{"compound": "Zr2Ge", "space_group": "P4/nmm", "method": "DFT (PBEsol)", "density of states within about 0.2 eV of the Fermi level [states/eV per atom]": 0.609, "shear modulus (Hill average) [GPa]": 61.71, "Young's modulus (Hill average) [GPa]": 159.0, "elastic constant C11 [GPa]": 167.2, "elastic constant C12 [GPa]": 119.9, "elastic constant C13 [GPa]": 69.98}